First-principles data

La6CoSn2 [P-62m] by HSE06 hybrid DFT -> calculated energy band gap 0.0 eV
Mg2Ga [P63/mmc], (0001)-oriented surface, 21.6 Å thick layer by HSE06 hybrid DFT -> calculated energy band gap 0.0 eV
KB3S5 [P1], arsenic dopant on a sulfur site (site 2 of 5), 1 of 20 replaced by r2SCAN meta-GGA -> a-axis length 5.475 Å, length of lattice vector b 6.049 Å, c lattice constant 6.268 Å, mean dopant-site bond length (CN = 2) 2.005 Å, volumetric strain based on volume per atom 1.701 %
cobalt phosphosulfide (CoPS) [P21/c], (010)-oriented surface, 13.4 Å thick layer by vdW-DF3-opt1 (remark: doubtful: it includes the strain energy of another functional's geometry) -> surface energy per unit area 1.8 J/m2
thortveitite-type scandium pyrogermanate, (110)-oriented surface, 10.3 Å thick layer by HSEsol (remark: doubtful: it includes the strain energy of another functional's geometry) -> surface energy per unit area 1.0 J/m2
Ta4NbMo2C7 [Cm], neutral molybdenum-on-tantalum antisite defect (site 3 of 4), pure-element reservoirs, 42-atom supercell by r2SCAN meta-GGA -> formation energy E_f 1.5 eV
CaV2O6 [C2/m], Cd substituting for V, 1 in 6 by HSE06 hybrid DFT -> calculated HOMO-LUMO gap 0.606 eV, total magnetic moment per cell 3 μ_B, largest local magnetic moment (spin contribution) 1.112 μ_B
Ag2ZnSnS3Te [P1] by r2SCAN meta-GGA -> a-axis length 5.657 Å, length of lattice vector b 5.658 Å, c lattice constant 7.348 Å
MoNi2Zn, (110)-oriented film, ≈7-Å-thick layer by BEEF-vdW -> average DOS within approximately ±0.2 eV of the Fermi level 0.716 states/eV per atom
InAl2C [P63/mmc], lead dopant on an indium site, 1 of 8 replaced by SOGGA -> average DOS within approximately ±0.4 eV of the Fermi level 0.165 states/eV per atom
Pb3CdS2Se2 [R-3m] by r2SCAN meta-GGA -> ΔH_f -0.7 eV/atom
Zr4TaC4 [I4/m] by HISS -> average DOS within approximately ±0.2 eV of the Fermi level 0.370 states/eV per atom